Simulation summary

crystal; space group; system; theory; average volume per atom [A^3/atom]
tetragonal Al1 In2 La1 Zn1; I4̄m2; -; GGA-PBEsol; 23
orthorhombic Al3 Cu1 Ni1 Rh1; Amm2; -; MACE-MPA-0 (machine-learned potential); 13
LaIn2BiTe4; P2/m; +2.4% biaxial strain in the (001) plane; GGA-PBEsol; 35
cubic Al1 La3 S1; Pm3̄m; -; LDA; 31
tetragonal Ag1 Ba1 Ga3; I4mm; -; BLYP; 26
orthorhombic Al1 Ru1 Ta1; Cmcm; -; HISS; 15
Mn2BiSe; C2/m; -; GGA-PBEsol; 20
monoclinic ordered Al₀.₂In₀.₄Ga₀.₄As; Cm; -; r²SCAN; 25